SrAg$_{4}$Zn (P$\bar{6}$m2), (0001) in-plane biaxial strain of +1% | HISS (remark: doubtful) | D(E) averaged from about 0.2 eV below to about 0.2 eV above E$_{F}$ 0.384 states/eV per atom